Within WC, cubic Y2AuPd in Fm-3m (at the lattice parameters of Y2RhPd) is found to have a density of states within about 0.2 eV of the Fermi energy of 0.711 states/eV per atom and a Fermi velocity averaged over the Fermi surface of 5.204 10⁵ m/s.